{"compound": "Ca3CoMnO6", "space_group": "C2/c", "method": "r²SCAN+U", "remark": "has imaginary modes", "maximum imaginary frequency in the phonon spectrum (given as negative) [1/cm]": -83, "frequency of the highest phonon mode [1/cm]": 675}